Simulation summary

- cobalt(II) selenide (CoSe) (#63), -2% biaxial strain in the (001) plane: GGA-PBE density of states within about 0.4 eV of the Fermi energy 0.960 states/eV per atom, elastic strain energy 6.346 meV per atom, mean biaxial stress (tension positive) -3.204 GPa
- ordered Sn0.75Ge0.25O2 (#148): HSEsol theoretical electronic band gap 2.44 eV
- NiAs-type TiAs (P63/mmc): r²SCAN density of states within about 0.2 eV of the Fermi energy 0.755 states/eV per atom, average Fermi velocity 3.153 10⁵ m/s
- AgMnSi (#216): r²SCAN minimum optical phonon frequency ω_min at the Γ point (imaginary modes negative) 182.4 cm-1